When Pd6ZnSb2 (P-62m, No. 189) is calculated with r²SCAN, the ρλ product along the least favorable axis is 19.2 ×10⁻¹⁶ Ω m². We ran r²SCAN on Fe19GaN5 (P4/m, No. 83) and found that its ρλ product along the least favorable axis is 26.0 ×10⁻¹⁶ Ω m² and its current spin polarisation P is 26 %.